Calculated properties

| Formula | Symmetry | System | Theory | Result |
|---|---|---|---|---|
| La₄InGe | P2₁/m | Laᵢ (q = 0) center, pure-element reservoirs, 24-atom supercell | PET-OMat-S (machine-learned potential) | formation energy E_f 0.61 eV |
| Ga₅NP₃As(11-20) surface | R3m | thickness t = 3.8 Å | DFT-r2SCAN | calculated band-gap energy 2.46 eV |